Formula & Case & Theory & Remark & Result \\
\hline
Si(001)-(2×1)-H surface with SB steps (rebonded) & reaction SiCl2(g) + H* → SiHCl2* (insertion in a surface bond) at a surface Si atom that is rebonded to a step, 4.73 nm² cell & transition-state theory on HSE06-D3(BJ)//r²SCAN+rVV10 & not checked against measurements & log10 of the number of barrier crossings per second per free site from the gas at 1 Torr, 400 °C 2.2; log10 of the number of barrier crossings per second per free site from the gas at 1 Torr, 600 °C 2.1; log10 of the number of barrier crossings per second per free site from the gas at 1 Torr, 800 °C 2.1; log10 of the number of barrier crossings per second per free site from the gas at 1 Torr, 1000 °C 2.1; log10 of the surface reaction rate constant in s⁻¹, starting from the adsorbed state, at 400 °C 6.1; log10 of the surface reaction rate constant in s⁻¹, starting from the adsorbed state, at 600 °C 7.5 \\
α-cristobalite SiO2(101) surface with 4.9 single silanol groups/nm² & reaction O-GaMe2* + H → O-GaMe(CH2)* + H2 (hydrogen abstraction by a radical; following O-H* + GaMe3 → O-GaMe2* + CH4; the grafted Ga is bonded to one O and one OH of the surface), 1.63 nm² cell & transition-state theory on rev-vdW-DF2//r²SCAN+rVV10 & not checked against measurements & log10 of the number of barrier crossings per second per free site from the gas at 1 Torr and 100 °C 4.4; log10 of the number of barrier crossings per second per free site from the gas at 1 Torr and 200 °C 4.5; log10 of the number of barrier crossings per second per free site from the gas at 1 Torr and 300 °C 4.7; log10 of the number of barrier crossings per second per free site from the gas at 1 Torr and 400 °C 4.8 \\